Computed values

Within r2SCAN+rVV10, the reaction In-O + NH3 → In-NH2 + H-O of one molecule with one In-O bond in amorphous InGaZnO4 (at one 2.12 Å bond picked for a low transition state, with the attacked In bonded to 6 O, and the leaving O to 1 Zn and 2 In at angles of 116° and 138° to the bond, in the product) (remark: a learned potential made the glass; other bonds change too) is found to have an In···O separation of the attacked centre and the leaving atom of 2.84 Å, a distance of the molecule's nitrogen atom from the attacked indium atom of 2.19 Å, a N(molecule)–H(transferred) distance of 1.86 Å and an interatomic distance between the departing O and the migrating H of 0.97 Å.
The reaction In-O + HBr → In-Br + H-O of one molecule with one In-O bond in amorphous-phase In2O3 (post-reaction structure, one 2.06 Å bond selected for a low transition state, 5 O on the attacked In, 3 In on the leaving O, angles to that bond at O of 119° and 122°) was studied in r2SCAN+rVV10 (remark: a learned potential made the glass; other bonds change too; the molecule falls apart with no barrier; the attacked bond doesn't fully break), where its In···O separation of the attacked centre and the leaving atom equals 2.12 Å, its distance of the molecule's bromine atom from the attacked indium atom equals 3.04 Å, its Br(molecule)–H(transferred) distance equals 2.66 Å and its interatomic distance between the departing O and the migrating H equals 1.00 Å.